When YGe3O6H3 [R3m] (on the lattice of ScGe3O6H3) is calculated with r²SCAN, the mean electron mass is 0.81 electron masses. We ran HSE on tetragonal AlB4N5 [I-4] and found that its mean electron mass is 0.39 electron masses. When monoclinic gallium(III) sulfide (Ga2S3) [Cm] ([001] axis strained uniaxially by -0.8%) is calculated with r²SCAN, the mean electron mass is 0.35 electron masses. When trigonal HfSnS2Se2 [P-3m1] is calculated with DFT-LDA, the mean electron mass is 0.44 electron masses.